r2SCAN meta-GGA predicts that CaBeAlSiAs (space group P3m1, no. 156) has a shear modulus of 48 GPa and a Young's modulus of 117 GPa.

r2SCAN meta-GGA predicts that BaLaScZrO6 (space group Pc) has an electronic permittivity of 4.57, a lowest optical vibration at Γ of 72 cm⁻¹, a highest vibration at Γ, with the longitudinal shift of 730 cm⁻¹ and a mean frequency of the polar vibrations of 158 cm⁻¹.

r²SCAN+rVV10 gives the cesium potassium indium antimonide CsKIn2Sb8 (space group Pmn21, no. 31) a volume of 36.4 Å³ per atom.

strained cells' stresses (r²SCAN) gives the sodium copper titanium selenide NaCu3TiSe4 (space group P-43m, no. 215) (temperature: 900, bands: hse06, carriers: electrons, doping: 19) a longitudinal modulus, as AMSET was given it of 63 GPa.

r²SCANh gives the copper tantalum oxide CuTaO3 (space group R-3c, no. 167) a formation energy of -2.27 eV per atom.

r2SCAN meta-GGA gives Cs8O (space group I4/m) a volume of 101.9 Å³ per atom.

r²SCAN+rVV10 gives intermetallic Li3SrNiBi5 (space group C2/m, no. 12) a magnetic moment of 0.00 μB per atom.

r2SCAN meta-GGA predicts that the copper nickel gallium sulfide Cu5NiGa2S8 (space group Imm2, no. 44) has a shear modulus of 31 GPa and a Young's modulus of 83 GPa.

r2SCAN meta-GGA predicts that the thallium copper hafnium sulfide TlCuHfS3 (space group Pnma, no. 62) has a density of 6.74 g/cm³, an energy above competing phases of 10 meV/atom and a cohesive energy of 4.70 eV/atom.

r²SCAN+rVV10 gives the indium aluminum phosphide In5Al4P9 (space group I-4m2, no. 119) a shear modulus of 40 GPa and a Young's modulus of 103 GPa.

r2SCAN meta-GGA predicts that MgGa2SiAs4 (space group I-42m, no. 121) has a magnetic moment of 0.00 μB per atom.

HSE06 hybrid DFT predicts that the cesium mercury zinc phosphide Cs28HgZn7P14 (space group R-3, no. 148) has a formation energy of -0.38 eV per atom.

r²SCAN with the coupling to phonons predicts that ScAsS (space group P3m1) (spin-orbit: if heavy) has a Sommerfeld coefficient γ in r2SCAN, with any correction for spin-orbit coupling of 2.61 mJ/(mol K²).

r2SCAN meta-GGA predicts that magnesium silicon nitride (100) (space group Pna21, no. 33) has a surface energy of 1.89 J/m².

r2SCAN meta-GGA predicts that Ca7Pb6La2Ge6Si3O34 (space group Pm, no. 6) has a calculated band gap of 3.46 eV.

r²SCAN+rVV10 gives Sr8BiSb3Se2 (100) (space group C2, no. 5) (another cut) (remark: may be polar) a surface energy of 0.94 J/m².

r²SCAN, at 300 K with vibrations predicts that the lanthanum platinum selenide LaPt3Se4 (space group Pm-3n, no. 223) has a volume at 300 K with vibrations by r2SCAN of 22.07 Å³ per atom.

HSE06 hybrid DFT predicts that Li3Hf3Ta2Co5Ge5 (space group R3m, no. 160) has a calculated least direct gap of 1.72 eV.

r2SCAN meta-GGA gives intermetallic YHfPd6 (space group Fm-3m, no. 225) a volume of 16.4 Å³ per atom.

strained cells' levels (r²SCAN, without spin-orbit coupling) gives the copper cadmium zinc oxide Cu4CdZnO8 (space group I-4m2, no. 119) an electrons' deformation potential of 1.7 eV.

HSE06 with independent particles gives the manganese rhodium oxide MnRh2O4 (space group Fd-3m, no. 227) (wavelength: 193) an absorption coefficient at 193 nm on HSE06's bands of 42.96 per μm and an electronic permittivity by independent particles on HSE06's bands of 5.46.

HSE06 hybrid DFT predicts that the zinc tin oxide ZnSn2O3 (space group Imm2, no. 44) has a least vertical distance from the electrons' band to the next, near its edge, in HSE06, up to 5 eV of 0.89 eV and a limited density-of-states mass of the electrons in HSE06 of 0.78 mₑ.

r2SCAN meta-GGA predicts that PtHfO4 (space group Pnma) (temperature: 300) has a lattice thermal conductivity along c at 300 K by the Boltzmann equation in r2SCAN of 2.46 W/(m K).

GGA-PBEsol predicts that FeBeGe (space group I4mm) has a density of 7.29 g/cm³ and an energy above competing phases of 41 meV/atom.